Calculated properties

With optB86b-vdW on r2SCAN geometries, we obtain for Mn impurity in hexagonal TaN in P-6m2, #187 (chemical potentials bounded by the elemental phases or spontaneous vacancy formation, competing compounds not considered) (remark: the same calculation in r2SCAN missed its lab check) an equilibrium E_a for N-vacancy-assisted diffusion from the ground-state site, Ta-rich of 8.28 eV and a N-rich equilibrium activation enthalpy of diffusion via V_N, with its most stable site as the zero of energy of 16.28 eV.
Calculations on Sb impurity in hexagonal NbN in P-6m2, #187 (chemical potentials bounded by the elemental phases or spontaneous vacancy formation, competing compounds not considered) with RPBE on r2SCAN geometries (remark: the same calculation in r2SCAN missed its lab check; this route is in doubt) yield an equilibrium E_a for N-vacancy-assisted diffusion from the ground-state site, Nb-rich of 7.20 eV and a N-rich equilibrium activation enthalpy of diffusion via V_N, with its most stable site as the zero of energy of 12.93 eV.